Simulation summary

Calculations on a vacancy of O next to interstitial H in α-quartz GeO2 (space group P3121) (charge 0, spin 1/2, about C1 symmetry, nucleus: O with 1 H at 0.98 Å and 2 Ge at 1.80 to 2.17 Å, 3.75 Å from the atom with the most spin) with HSE06 (remark: this charge is never the stable one) yield an isotropic part of the ¹⁷O hyperfine tensor of -39.3 MHz, a ¹⁷O dipolar hyperfine coupling T (A∥ = a_iso + 2T) of -2.54 MHz, a ¹⁷O C_Q of 8.29 MHz, a quadrupole asymmetry parameter of 0.56, a spin-up minus spin-down electron count in the atom's Voronoi cell of 0.019 electrons and a spin-up minus spin-down s occupation in the atom's PAW sphere of 0.004 electrons.
Calculations on a Br atom occupying a C lattice site (BrC) in 4H-silicon carbide (space group P63mc) (polytype 4H, h site of the C sublattice, defect charge +3) with r²SCAN yield a Br off-centering distance d_off of 0.02 angstrom.
With r²SCAN, we obtain for Ca on Hf's site next to N on O's site in monoclinic HfO2 (space group P21/c) (charge +2, at a 3-fold site of O, C1 symmetry, atom: the defect's N, with 2 O, 2 Hf and 1 Ca as neighbours) an Einstein frequency along the stiffest axis (all other atoms fixed) of 867 cm⁻¹, a ν̃_E (intermediate-stiffness axis, all other atoms fixed) of 700 cm⁻¹ and an Einstein wavenumber along the softest principal axis (all other atoms fixed) of 347 cm⁻¹.
With r2SCAN with semicore states, we obtain for an In atom (bonded to 6 O at 2.05 to 2.28 Å) in In-Ga-Zn oxide (amorphous, 10:1:1 metal atomic ratio) (pristine structure from quench run 3) (remark: such values missed their lab check, which had only other elements; a learned potential made the glass) a ¹¹⁵In NQCC (C_Q) of -268 MHz.
With RPBE on r2SCAN geometries, we obtain for the APB on (110) in ruthenium aluminide (space group Pm-3m) (R = 1/2[1-11], after lateral translation from the ideal configuration, normal strain ε = +3%, incl. work against the constant normal stress) (remark: the same calculation in r2SCAN missed its lab check) a planar fault energy of 361 mJ/m².
Calculations on the reaction O-H* + SiH2Cl2 → O-SiH2Cl* + HCl (first ligand exchange) on OH-terminated α-Al2O3(0001) with a bridging-OH coverage of 15.3 per nm² (lateral cell area of 1.37 nm²) with transition-state theory on RPBE//r2SCAN+rVV10 (remark: r2SCAN+rVV10 missed its lab check on barriers; the products lie above the transition state) yield a log rate (base 10, s⁻¹ per free site) with the gas at 1 Torr as the initial state, at 100 °C of -12.7, a log rate (base 10, s⁻¹ per free site) with the gas at 1 Torr as the initial state, at 200 °C of -10.0, a log rate (base 10, s⁻¹ per free site) with the gas at 1 Torr as the initial state, at 300 °C of -8.2 and a log rate (base 10, s⁻¹ per free site) with the gas at 1 Torr as the initial state, at 400 °C of -6.9.
With transition-state theory on optB88-vdW//r2SCAN+rVV10, we obtain for the reaction [C5H4N]* + HfI4 → I* + [C5H4N]HfI3* at a full inhibitor layer of pyridine (bound by pyridine → C5H4N* + ½ H2; 4.7 per nm²), less one molecule per cell, on clean W(110) (10 Pa gas pressure, 1.48 nm² cell) (remark: not checked against measurements; from a constrained structure, not a true saddle; the top may be a constrained point on the way into the layer; with estimated vibrations) a log10 of the surface reaction rate constant relative to the adsorbed state, k in s⁻¹, T = 250 °C of 1.4.
Calculations on an ordered monolayer of the thiol C6H5F9S (R-SH → RS* + ½ H2, R = 1H,1H,2H,2H-perfluorohexyl) on clean Mo(110) (packing density 2.38 molecules/nm², 1 per supercell) with rev-vdW-DF2 yield a N_gauche in the tails of 0 per cell, an average number of bonds anchoring the adsorbate to the surface of 3 per molecule and an average S–Mo bond length (molecule–surface) of 2.44 angstrom.
Calculations on the oxidation of Ge(SiH3)(OH)2–SiH3 (SiGe model cluster) at the Ge–Si bond by CH3COOOH(aq) (microsolvated by 3 additional H2O, c(etchant) = 1 mol/L, oxidation in multiple steps) with ωB97M-V/SMD//B3LYP-D4 (remark: this method missed its lab check) yield an electronic energy of the post-reactive complex measured from the reactants at infinite separation of -510.7 kJ/mol.
Calculations on neodymium-doped tetragonal Hf0.5Zr0.5O2 (space group P42/nmc) with Nd on 12.5% of its cation sites and compensating vacancies on 3.12% of its O sites (zero stress, one Hf14Zr14Nd4O62 special quasirandom structure (SQS)) with LDA (remark: not checked against measurements) yield an average high-frequency dielectric constant ε_∞ of 5.29.
With RPBE + defect scattering theory, we obtain for a Mg atom occupying an Al lattice site (MgAl) in niobium trialuminide (space group I4/mmm) (Al sublattice 4d, Strukturbericht D0_22) (remark: not checked against measurements; only the initial slope, as a whole at.% may add far less; may not be converged with the cell's size) an average residual resistivity per at.% over crystal directions, dilute limit of 15.8 μΩ cm per at.%.
Calculations on a slab of hexagonal wurtzite Al0.67Sc0.33N(0001) in contact on both sides with the N-terminated surface of short-circuited WN(0001) electrodes (8 cation planes thick, ordered alloy with zigzag chains of the rarer cation, NiAs-type WN strained to fit the film, abrupt single-domain model, at the interface that the polarization points away from) with r2SCAN+rVV10 (remark: not checked against measurements; an electrode reconstructed) yield a contact density N/A for N(film)–N(electrode) pairs of 7.2 per nm², a minimum N–N contact distance across the film/electrode interface of 1.43 angstrom, a mean interatomic distance for film–electrode N···N contacts of 1.43 angstrom, a Sc(film)–N(electrode) contacts per unit interface area of 3.6 per nm², a d_min(Sc_film–N_electrode) of 2.16 angstrom and a mean interfacial bond length between film Sc and electrode N of 2.16 angstrom.
Calculations on the activated complex through which B(CH3)3 and AlCl3 exchange ligands in the gas phase to form BCl(CH3)2 and Al(CH3)Cl2 (on the singlet surface) with ωB97X-D3(BJ) yield a length of the forming Al–C bond of 1.97 angstrom and a MBO(Al···C) for the bond being formed of 0.93.
With LAK, we obtain for CaF2-type PtGa2 (remark: not checked against measurements) a ballistic conductance per unit area across the (001) plane of 0.937 ×10¹⁵ S/m², a ballistic conductance per unit area across the (110) plane of 0.889 ×10¹⁵ S/m², a ballistic conductance per unit area across the (111) plane of 0.929 ×10¹⁵ S/m² and an orientation-averaged ballistic conductance per unit area of 0.918 ×10¹⁵ S/m².
Calculations on O in an interstitial site at the commensurate Al3Sc(111)/TaN(0001) interface, TaN in the WC-type structure with Ta termination (one impurity atom per 0.87 nm², near-coincidence match of 1:4 surface cells, in-plane rotation 0°, misfit accommodated by straining TaN -1.6% and -1.6%) with PBEsol (remark: not checked against measurements; an idealized interface, with no sites tried inside the TaN) yield a lowest segregation energy relative to an interstitial site in bulk Al3Sc (negative = favored) of -0.17 eV.
Calculations on the reaction CH2C(O)CHC(CH)O* + O* → CH2C(O)CHC(C)O* + OH* on the Rh(211) surface with harmonic transition-state theory on r2SCAN+rVV10//rev-vdW-DF2 (remark: the same calculation in rev-vdW-DF2 missed its lab check on barriers; the slab's lower magnetic state isn't used) yield a base-10 logarithm of the per-site forward rate constant in s⁻¹ at 200 °C and unit coverages of -1.5, a base-10 logarithm of the per-site forward rate constant in s⁻¹ at 300 °C and unit coverages of 1.1, a base-10 logarithm of the per-site forward rate constant in s⁻¹ at 400 °C and unit coverages of 2.9 and a log10 of the reverse rate coefficient in s⁻¹ per surface site at 300 °C, for unit coverages of the reacting species of -3.1.